First-principles data

Within ωB97M-V/SMD//B3LYP-D4 with no outer waters, GeCl3(OH)2⁻ (aq) (trigonal-bipyramidal geometry, singlet state) is found to have an IAO partial charge of Ge of 1.34 e, an average intrinsic atomic orbital (IAO) charge per Cl ligand of -0.47 e, a mean IAO charge of the hydroxo ligands of -0.46 e and a most positive H atomic charge (IAO) of 0.401 e. Within ωB97M-V/SMD//B3LYP-D4 with no outer waters, the aqueous [Ge(C2H4NO2)(OH)5]²⁻ ion (octahedral, singlet, ligand bound by 1 amine N; ligand, in any protonation state: glycinate) is found to have an IAO partial charge of Ge of 1.64 e, an intrinsic atomic orbital charge on the glycinate ligand of -0.70 e, a mean IAO charge of the hydroxo ligands of -0.59 e and a most positive H atomic charge (IAO) of 0.377 e. aqueous [Ge(C6H6O7)(OH)2(H2O)] (trigonal bipyramidal, singlet, ligand bound by 1 alcohol O and 1 carboxyl O, protonated at carboxyl O ×2; ligand, in any protonation state: citrate) was studied in ωB97M-V/SMD//B3LYP-D4 with no outer waters, where its IAO partial charge of Ge equals 1.75 e, its intrinsic atomic orbital charge on the citrate ligand equals -1.11 e, its mean IAO charge of the hydroxo ligands equals -0.44 e, its q_IAO(H2O ligand) equals 0.24 e and its most positive H atomic charge (IAO) equals 0.455 e. Within ωB97M-V/SMD//B3LYP-D4 with no outer waters, aqueous [Ge(H2SiO4)(OH)4]²⁻ (trigonal bipyramidal, singlet, ligand bound by 1 O, protonated at O ×2; ligand, in any protonation state: silicate) is found to have an IAO partial charge of Ge of 1.69 e, a total IAO charge on coordinated H2SiO4 of -1.54 e, a mean IAO charge of the hydroxo ligands of -0.54 e and a most positive H atomic charge (IAO) of 0.407 e. the aqueous [GeF6]²⁻ ion (octahedral coordination, spin singlet) was studied in ωB97M-V/SMD//B3LYP-D4 with no outer waters, where its IAO partial charge of Ge equals 1.89 e and its average intrinsic atomic orbital (IAO) charge per F ligand equals -0.65 e. Within ωB97M-V/SMD//B3LYP-D4 with no outer waters, Ge(C2H4NO2)(OH)4⁻ (aq) (octahedral, singlet, ligand bound by 1 amine N and 1 carboxyl O; ligand, in any protonation state: glycinate) is found to have an IAO partial charge of Ge of 1.65 e, an intrinsic atomic orbital charge on the glycinate ligand of -0.42 e, a mean IAO charge of the hydroxo ligands of -0.56 e and a most positive H atomic charge (IAO) of 0.387 e. [GeF(OH)3(H2O)]⁰(aq) (trigonal-bipyramidal geometry, singlet state) was studied in ωB97M-V/SMD//B3LYP-D4 with no outer waters, where its IAO partial charge of Ge equals 1.80 e, its IAO charge on the F ligand equals -0.62 e, its mean IAO charge of the hydroxo ligands equals -0.46 e, its q_IAO(H2O ligand) equals 0.20 e and its most positive H atomic charge (IAO) equals 0.445 e. Within ωB97M-V/SMD//B3LYP-D4 with no outer waters, Ge(HO2)(OH)4⁻ (aq) (trigonal bipyramidal, singlet, ligand bound by 1 O, protonated at O; ligand, in any protonation state: peroxide) is found to have an IAO partial charge of Ge of 1.70 e, a total IAO charge on coordinated HO2 of -0.65 e, a mean IAO charge of the hydroxo ligands of -0.51 e and a most positive H atomic charge (IAO) of 0.401 e. Within ωB97M-V/SMD//B3LYP-D4 with no outer waters, Ge(HO2)2(OH)3⁻ (aq) (trigonal bipyramidal, singlet, ligand bound by 2 O, protonated at O ×2; ligand, in any protonation state: peroxide) is found to have an IAO partial charge of Ge of 1.71 e, an average charge of one HO2 ligand from intrinsic atomic orbital analysis of -0.61 e, a mean IAO charge of the hydroxo ligands of -0.49 e and a most positive H atomic charge (IAO) of 0.422 e.